DFT results

Formula, Space group, Case, Functional, Remark, Result
Ca2O4Pd, "Cmmm, #65", -, CAM-B3LYP, -, computed smallest direct gap 6.184 eV
C15 Cr2Hf, -, -, WC, -, DOS near EF (about ±0.2 eV) 0.582 states/eV per atom
SeTe4Zn5, "Imm2, #44", -, PET-OMat-S (machine-learned potential), -, formation enthalpy -0.5 eV per atom
Br4CuIn, "I-4, #82", -, HSE06, doubtful: it includes the strain energy of another functional's geometry, formation enthalpy -0.9 eV per atom
SiGe, P-6m2, -, GFN1-xTB (tight binding), -, energy difference ΔE with respect to the zincblende phase 6.76 meV atom⁻¹
Ba3O9SrTa2, "P-3m1, #164", -, r2SCAN+D3(BJ)-ATM, -, formation enthalpy -3.3 eV per atom
Co3MgNiSc, "R3m, #160", -, PET-OMat-S (machine-learned potential), -, volume 13 Å3/atom
Ag2S4SiSr, "I222, #23", on the lattice of BaAg2SiS4, PBEsol, without LO-TO splitting, top zone-centre optical mode 495 cm⁻¹
CdGaLiZn2, "I-4m2, #119", -, HISS, doubtful: it relaxed to a cell whose proportions differ from the given one's by over 8%, volume 20 Å3/atom
Ir2Nb3Ta3, "R32, #155", -, r²SCAN, "doubtful: the average over energy may be far from the value at the Fermi level itself, and can even change the other way", DOS near EF (about ±0.2 eV) 0.459 states/eV per atom
Al2GaMg2, "P2/m, #10", -, r2SCAN+rVV10, doubtful: it includes the strain energy of another functional's geometry, formation enthalpy 0.0 eV per atom
Al3As5Ga2, "R3m, #160", -, GFN1-xTB (tight binding), -, volume 23 Å3/atom
TiPtSi, P63mc, -, PET-MAD-S 1.6 (machine-learned potential), -, ΘD (elastic) 374.6 K
HgSSeZn, "R3m, #160", -, Stillinger-Weber (force field), -, lowest ω_opt(Γ) (< 0 if imaginary) 68.91 cm⁻¹
HfS4Ti, "P-3m1, #164", +3.6% biaxial strain in the (0001) plane, PBEsol on HSE06 bands with spin–orbit coupling, -, orientation-averaged mobility of holes at room temperature 25.24 cm²/(V s); hole mobility μh normal to the plane of strain at room temperature 49.96 cm²/(V s)
Ag2Bi2K2NaRb, "Pm, #6", -, r2SCAN+D3(BJ)-ATM, -, direction-averaged hole mass mh (harmonic mean) 1.795 m0; frequency of the highest optical mode at Γ in the computed cell 172.6 cm⁻¹